Calculated properties

Crystal & Symmetry & Case & Theory & Remark & Result \\
\hline
3C-SiC & F-43m, no. 216 & La on the Si site, defects of charge -1, ignoring scattering from mobile carriers & HSE06 (partly with r²SCAN force constants) + T-matrix and Boltzmann transport & the same calculation in r2SCAN missed its lab check on dopants that give free carriers; the defect's scattering is probably a little low; may not be converged in the phonon mesh; rough, as it's largely extrapolated to long waves; from a small supercell, whose images affect the defect strongly & κL at 300 K with 1 × 10²¹ defects/cm³ 47.2 W m⁻¹ K⁻¹ \\
monoclinic HfO2 & - & C on the Hf site, defect charge -4, off-center C resembling an interstitial next to a vacancy, scattering by free carriers excluded, 1e20 defects per cm³, mean over crystal directions & r²SCAN + T-matrix and Boltzmann transport & this method missed its lab check on dopants that give free carriers; the defect's scattering is probably a little low; the host's anharmonic force constants fit less well than usual & κL (300 K, defect IFC perturbation only) 7.92 W m⁻¹ K⁻¹ \\